First-principles data

According to r2SCAN+DMFT at 600 K with a fixed double counting, Al₆Fe₅ [Immm, orthorhombic] (double counting: fixed, kelvin: 600) has a smaller of the magnetic-ion shares of the valence and conduction band edge states in DMFT, taken as 0 when no gap exists or a wide band sets it of 0.00 %.
At the r2SCAN+DMFT at 600 K with a fixed double counting level, HfMnSb2 [P-3m1] (double counting: fixed, kelvin: 600) shows a smaller of the magnetic-ion shares of the valence and conduction band edge states in DMFT, taken as 0 when no gap exists or a wide band sets it of 0.00 %.